DFT results

compound & system & method & remark & result \\
\hline
isolated neutral Zn–Ru atom pair & lowest electronic state found, positive if the Ru end is positive & scalar-relativistic r2SCAN & - & permanent dipole moment (PDM) at R = 0.3 Å -1.72 D; permanent dipole moment (PDM) at R = 0.35 Å -0.92 D; permanent dipole moment (PDM) at R = 0.4 Å 0.66 D; permanent dipole moment (PDM) at R = 0.45 Å 0.58 D; permanent dipole moment (PDM) at R = 0.5 Å 7.46 D; permanent dipole moment (PDM) at R = 0.6 Å 4.39 D \\
clean TiN(100) surface & reaction [C4H9S]* + Ru(PhEt)(Et-chd) → [C4H9S]Ru(PhEt)* + Et-chd (Ru(PhEt)(Et-chd) = (1-ethyl-1,4-cyclohexadiene)(ethylbenzene)ruthenium) at a full inhibitor layer of butanethiol (bound by BuSH → C4H9S* + ½ H2; 5.6 per nm²), 1.78 nm² cell, gas at 10 Pa & transition-state theory on rev-vdW-DF2//r2SCAN+rVV10 & not checked against measurements; from a constrained structure, not a true saddle; its electronic state is in doubt; the final products' energy is unknown; the reference layer relaxed to a lower form; with estimated vibrations & log10 of the net rate per site in s⁻¹ at 150 °C, ignoring competing reactions -78.5; log10 of the net rate per site in s⁻¹ at 250 °C, ignoring competing reactions -63.7; log10 of the net rate per site in s⁻¹ at 350 °C, ignoring competing reactions -53.7 \\
reaction 1/2 [RhCl(CO)2]2(g) + 1/3 H2(g) → Rh(s) + 2 CO(g) + 2/3 HCl(g) + 1/3 Cl(g) & - & r2SCAN+rVV10//rev-vdW-DF2 & this method missed its lab check, putting depositions too far uphill & reaction energy without zero-point or thermal corrections 2.51 eV; reaction free energy at 200 °C with each gas at 1 bar 0.97 eV; reaction free energy at 300 °C with each gas at 1 bar 0.67 eV; reaction free energy at 400 °C with each gas at 1 bar 0.38 eV \\
amorphous In-Ga-Zn oxide (In:Ga:Zn = 10:1:1) & O atom (bonded to 3 In and 1 Ga; 3.38 Å from the defect) at interstitial H (charge -1; as a hydroxyl; nearest metals In at 2.6 Å, Ga at 2.7 Å, In at 2.7 Å, In at 3.1 Å and Zn at 3.2 Å) & r2SCAN meta-GGA & not checked against measurements; a learned potential made the glass; metals trap two of the electrons, and in HSE06 such forms are almost never as stable as charge +1; includes a lasting rearrangement of the glass; without the cell's charged background, about 0.2 eV higher per unit of positive charge; with the core hole its sign may differ & ΔE$_{B}$(O 1s, initial state) with respect to the pristine-film O average 0.62 eV; change in the atom's initial-state O 1s binding energy on introducing the defect 0.39 eV \\